First-principles data

Within r²SCAN, an O atom (bonded to 2 Ga and 1 Zn; 3.08 Å from the defect) at interstitial H (charge +1; as a hydroxyl; nearest metals Ga at 2.5 Å, Zn at 2.6 Å, Ga at 3.2 Å, Zn at 3.3 Å and Ga at 3.3 Å) in non-crystalline Ga-Zn oxide of metal composition Ga:Zn = 2:1 (remark: not checked against measurements; a learned potential made the glass; includes a lasting rearrangement of the glass; without the cell's charged background, about 0.2 eV higher per unit of positive charge; with the core hole its sign may differ) is found to have an O 1s binding energy shift without final-state effects, relative to the O average in the defect-free film of 0.64 eV and a defect-induced initial-state shift in the O 1s binding energy of the same atom of 0.22 eV.
Within HSE06, S on O's site next to interstitial Na in alpha-quartz SiO2 in P3221 (in its lowest form at each charge) (remark: depends on the cell's size; not checked against measurements) is found to have a formation energy relative to the unstrained crystal at -1.5% hydrostatic volume strain, charge -1, Fermi energy at the valence band edge of 136 meV, a formation energy relative to the unstrained crystal at +1.5% hydrostatic volume strain, charge -1, Fermi energy at the valence band edge of -128 meV, a change in defect formation energy at -2% biaxial strain in the (001) plane for charge state -1, with the Fermi level at the VBM of 295 meV, a change in defect formation energy at +2% biaxial strain in the (001) plane for charge state -1, with the Fermi level at the VBM of -272 meV, a formation energy at -1% strain under [100] uniaxial stress relative to the unstrained crystal, charge state -1, energetically most favourable orientation, Fermi level at the valence band maximum of 38 meV and a formation energy at +1% strain under [100] uniaxial stress relative to the unstrained crystal, charge state -1, energetically most favourable orientation, Fermi level at the valence band maximum of -117 meV.